Simulation summary

r²SCAN gives interstitial chlorine atom at a 90° Shockley partial dislocation in cubic Si (space group Fd-3m, cubic) (Burgers vector 1/6⟨112⟩, line along ⟨110⟩, glide plane (111), core structure: glide set, with the single-period reconstruction, one defect per 15.4 Å of line) a shortest interatomic distance to Cl at the core in charge state +1 of 2.17 Å, a Löwdin atomic charge of Cl at the dislocation core (defect charge state +1) of 0.00 e, a separation between the most favourable binding site and the centre of the dislocation core in charge state +1 of 1.2 Å and an excess Voronoi volume, in the undecorated dislocation core, of the lowest-energy site for defect charge +1 of 1.2 %.